Calculated properties

Formula  Space group  Case  Functional  Remark  Ionization potential [eV]  measured
C2Ge3Si3Sn2  R3m  (11-20) surface, slab thickness = 3.7 Å  vdW-DF-C09  doubtful  4.54  -
InKS2  R-3m  (11-20) surface, slab thickness = 7.9 Å  r2SCAN+rVV10  -  5.47  -
AsBr2ClSb2  Pmn2_1  ultrathin sheet, 1L  PBEsol+D3(BJ)  doubtful: the cell's symmetry or starting geometry may have kept it from a lower structure  4.56  -
Ca2N2Zn  I4/mmm  (110) surface, slab thickness = 10.0 Å  GGA-PBEsol  -  3.60  -
Li3PS4  I-42m  (100) surface, slab thickness = 11.1 Å  PW91  -  5.75  -
Mo2S3Se  P2_1/m  ultrathin sheet, 2-layer  r2SCAN+rVV10  -  5.24  -
δ-GaSe  -  ultrathin sheet, 1L  r2SCAN+D4  -  6.14  GaSe (phase not stated): ionisation energy 5.4 eV
corundum-type In2O3  -  (0001) surface, slab thickness = 7.3 Å  HSE06@PBE  -  7.63  In2O3 (Ia-3): ionisation energy 8.15 eV
2H-AuAlO2  P63/mmc  (10-10) surface, 7.6 Å film  HSE06@PBE  -  5.31  -
Mg3STe2  P-3m1  (11-20) surface, slab thickness = 8.0 Å  GGA-PBEsol  -  4.93  -
ZrSSe  C2/m  sheet, 2 layers  r2SCAN+D3(BJ)  -  6.25  -
Mo3S8W  Pm  ultrathin sheet, 1L  r²SCAN  -  6.05  -
As2CdSi  -  slab cut parallel to the (11-20) plane, thickness ≈ 8 Å, indices referred to the ordered cell  PBE+D3(BJ)  -  4.87  -
F6K2Pt  P-3m1  (10-10) surface, slab thickness = 10.2 Å  GGA-PBE  -  5.84  -
GaIn2Sb3  Imm2  (010) surface, slab thickness = 20.3 Å  r2SCAN+rVV10  -  4.63  -
HfO2  Pca2_1  (100) surface, slab thickness = 7.9 Å  DFT-LDA  -  7.25  -
C  Fd-3m  (111) surface, 6.2-Å-thick slab passivated with hydrogen  PBE0@PBE  -  4.77  -
As2Te3  C2/m  ultrathin sheet, 2-layer  HSE06@PBE  -  5.00  -
rock-salt LiBr  Fm-3m  (001) surface, 8.1 Å film  HSE06@PBE  -  7.37  -
α-cristobalite GeO2  P4_12_12  (100) surface, slab thickness = 5.0 Å  GGA-PBEsol  -  8.42  -
GeO4Si  C222_1  (110) surface, slab thickness = 15.2 Å  HSE06@PBE  -  9.63  -
Ge2SSe3Sn2  Pm  ultrathin sheet, 1L  rev-vdW-DF2  doubtful  4.93  -
trigonal Te  P3121  (0001) surface, 5.9 Å film  HSEsol  -  6.01  Te (P3121): ionisation energy 4.9 eV (photoemission threshold)
α-quartz O2Si  -  (0001) surface, slab thickness = 10.9 Å  GGA-PBEsol  -  8.38  O2Si (amorphous): ionisation energy 9.4 eV
Hg4S2SeTe  Cm  (010) surface, slab thickness = 4.3 Å  DFT-LDA  -  5.46  -
anti-Ruddlesden–Popper Ca4As2O  I4/mmm  (100) surface, 9.0 Å film  GGA-PBEsol  -  3.05  -
InN3ScY  P3m1  (11-20) surface, slab thickness = 5.0 Å  r²SCAN  -  3.60  -
ilmenite O3SnZn  -  (0001) surface, slab thickness = 9.5 Å  DFT-LDA  -  7.28  -
InGaZnO4  R3m  (11-20) surface, 6.6 Å film  vdW-DF2  -  6.63  -
FeS2  -  slab cut parallel to the (001) plane, thickness ≈ 8 Å, Se substituted for the outermost S  GGA-PBEsol  -  4.77  -
Hg5SSe4  R3m  (11-20) surface, slab thickness = 4.3 Å  r²SCAN  -  5.54  -
S4Se2Sn3  Cm  ultrathin sheet, 2-layer  PBE+D3(BJ)  doubtful  5.98  -